Simulation summary

The Ge_Cu defect in L12 PdCu3 (1/24 substitution) was studied in MACE-MPA-0 (machine-learned potential), where its substitution energy equals -0.49 eV.

The N_P defect (next to 4 Ga) in InGa3P4 (space group #38) (1/16 substitution) was studied in r2SCAN+SOC (remark: doubtful: it includes the strain energy of another functional's geometry), where its substitution energy equals 1.80 eV.